* TiGeO4 [P-42_1m, #113]: DFT-HSE06 theoretical smallest direct gap 3.247 eV
* C4H5N3O2 [P1, #1], uniaxially strained by +1% along [010]: DD-r2SCANH theoretical smallest direct gap 5.048 eV
* BiZnPTe [R-3m, #166], same cell size and shape as YZnPTe: r2SCAN+D3(BJ) theoretical smallest direct gap 0.623 eV
* orthorhombic Cu2ZnSiS4, uniaxially strained by +1.5% along [001]: DFT (LDA) theoretical smallest direct gap 1.198 eV; vs observed: unstrained Cu2ZnSiS4 (wurtz-stannite, Pmn21): smallest direct gap = 3.32 eV (300 K)
* Ag5F4Cl [I4/m, #87]: DFT-HSE06 theoretical smallest direct gap 1.974 eV
* potassium strontium cadmium telluride (K2SrCd2Te4) [C2/m, #12], -1.6% (010) biaxial strain: mBJ theoretical smallest direct gap 2.198 eV
* C6H8N10O10 [P-1], -0.5% biaxial strain in the (001) plane: HSE06+D3 theoretical smallest direct gap 3.593 eV, energy relative to the unstrained cell 0.030 meV/atom, mean in-plane stress, positive in tension -0.114 GPa
* C14H10Br2 [P2_1/c, #14], under an applied pressure of 1 GPa: r2SCAN+D3(BJ) theoretical smallest direct gap 3.599 eV
* In3GaAl4SbAs7 [Pm, #6]: r2SCAN0 theoretical smallest direct gap 1.691 eV
* CaTa2O6 [C2/m]: SCAN theoretical smallest direct gap 4.743 eV
* Si2C3 [C2/m, #12]: DFT-r2SCAN theoretical smallest direct gap 1.804 eV
* NaAlSe2 [I-42d], on the lattice of AgAlSe2: HSE12 theoretical smallest direct gap 4.684 eV, hole mass (harmonic mean over directions) 1.630 m_e
* zirconium tin sulfide (Zr2SnS6) [P-3m1, #164], under biaxial strain of -3.6% in the (0001) plane, other dimensions fixed: rev-vdW-DF2 theoretical smallest direct gap 1.163 eV
* Sn4SO7 [R3, #146], [0001], [1-100] shear strain component = +4.5%: DFT-HSE06 theoretical smallest direct gap 1.690 eV, energy relative to the unstrained cell 6.737 meV/atom, shear stress 3.953 GPa
* HfSi3C4 [Amm2, #38]: DFT (LDA) theoretical smallest direct gap 1.607 eV
* SbTeCl, freestanding sheet: DFT-HSE06 theoretical smallest direct gap 2.529 eV
* KNCO [R3m]: OFR2 theoretical smallest direct gap 4.580 eV
* C2Cl4 [P2_1/c, #14], under an applied pressure of 2 GPa: B1WC theoretical smallest direct gap 4.685 eV
* S [Cmcm, #63]: HLE17 theoretical smallest direct gap 1.715 eV
* C4H12Sb10S8 [P-1, #2], under an applied pressure of 2 GPa: rVV10 theoretical smallest direct gap 0.913 eV
* calcium titanium fluoride (CaTiF6) [Fm-3m, #225], same cell size and shape as CaWF6: DFT-PBEsol theoretical smallest direct gap 4.703 eV
* LiSb3O4Br2 [Amm2, #38], +1% (100) biaxial strain: DFT-HSE06 theoretical smallest direct gap 3.404 eV, hole mass (harmonic mean over directions) 0.909 m_e, energy relative to the unstrained cell 1.279 meV/atom, mean in-plane stress, positive in tension 1.129 GPa
* lead aluminum niobium oxide (Pb2AlNbO6) [Fm-3m, #225]: BEEF-vdW theoretical smallest direct gap 2.886 eV
* CSe2 [P4_2/mnm, #136]: SCAN+rVV10 (remark: doubtful: it relaxed to a cell whose proportions differ from the given one's by over 8%) theoretical smallest direct gap 2.585 eV
* Si [C2/m, #12], +3.6% (010) biaxial strain: DFT (LDA) theoretical smallest direct gap 0.885 eV; vs observed: unstrained Si (diamond, Fd-3m): smallest direct gap = 3.3 eV (300 K)
* hexagonal ZnSe, [1-100] axis strained by -2.25%, remaining dimensions unchanged: GW (G₀W₀@HSE06) theoretical smallest direct gap 2.898 eV; vs observed: unstrained ZnSe (wurtzite, P63mc): band gap = 2.8 eV (0 K, direct)
* As4Te5 [P2_1/m, #11], under an applied pressure of 1.5 GPa: TASK theoretical smallest direct gap 1.242 eV
* sodium platinum sulfide (Na2PtS2) [Immm, #71], uniaxially strained by -1.6% along [010]: optPBE-vdW theoretical smallest direct gap 1.468 eV
* sodium copper vanadium sulfide (NaCu2VS4) [P-42m, #111], [110] axis strained by +2.4%, remaining dimensions unchanged: r2SCANh theoretical smallest direct gap 2.006 eV
* magnesium arsenide (MgAs2) [Cmce, #64], same cell size and shape as MgP2: DFT-PBEsol (remark: doubtful: the gap is so narrow that the bands may be crossed or inverted) theoretical smallest direct gap 0.112 eV
* HfCl2 [Fmm2], on the lattice of TiCl2: r2SCANh+SOC theoretical smallest direct gap 2.253 eV
* magnesium ruthenium hydride (Mg2RuH6) [Fm-3m, #225], uniaxially strained by +2% along [111]: WC theoretical smallest direct gap 2.999 eV